ScCdInO4 in R3m, (11-20) surface, 3.4 Å film | DFT (PBE) | ionization potential (IP) 5.70 eV
HfSn2S4Se2, 2D slab | hybrid DFT (HSE06) (remark: doubtful) | ionization potential (IP) 6.93 eV
(100)-oriented Li2AgSb surface in No. 63, 12.1 Å film | revPBE+D3(BJ) (remark: doubtful: it includes the strain energy of another functional's geometry) | surface energy γ 0.84 J/m²
(110)-oriented PdNiSi2 surface in No. 99, 4.6 Å film | DFT (PBEsol) | work function 4.91 eV
γ-gallium selenide, 2D slab, 1 layer | r²SCAN+D4 | ionization potential (IP) 6.06 eV [experiment: GaSe (phase not stated): ionisation energy = 5.4 eV]
KCaCO3F in P-6m2, (11-20) surface, 5.2 Å film | SevenNet-0 (machine-learned potential) | surface energy γ 0.42 J/m²
(110)-oriented LiAgCl2 surface in No. 123, 8.0 Å film | DFT (PBEsol) | surface energy γ 0.16 J/m²
Si3GeO8 in No. 115 | DFT (PBEsol) (remark: doubtful: it includes the strain energy of another functional's geometry) | formation energy referenced to the Fd-3m phases of SiO2 and GeO2 6.723 meV/atom
(11-20)-oriented trigonal barium disilicide surface, 4.0 Å film | DFT (PBEsol) | work function 3.35 eV
(11-20)-oriented Ti2NBr surface in No. 187, 7.7 Å film | DFT (PBE) | ⟨d_NN⟩ 2.201 Å | slab thickness between the outermost nuclei 7.821 Å | shortest interatomic distance 1.966 Å
InGa3Se4 in Cm | rev-vdW-DF2 | volume per atom 26.2 Å³/atom
Al2AsP in No. 115 | HSEsol (remark: doubtful: it includes the strain energy of another functional's geometry) | formation energy referenced to the F-43m phases of AlP and AlAs 6.689 meV/atom